{"compound": "HfSnS₃Te", "space_group": "P3m1", "method": "vdW-DF2", "density of states within about 0.2 eV of the Fermi level [states/eV per atom]": 0.413}
{"compound": "K₂AgIrH₆", "space_group": "P3̄m1", "method": "TPSS", "mean electron effective mass [electron masses]": 0.70}
{"compound": "stannite-type copper zinc germanium selenide", "method": "r²SCAN-L", "density of states within about 0.4 eV of the Fermi level [states/eV per atom]": 0.128}
{"compound": "Ti₆Al₂As", "space_group": "P6̄2m", "method": "rSCAN", "calculated band gap [eV]": 0.00}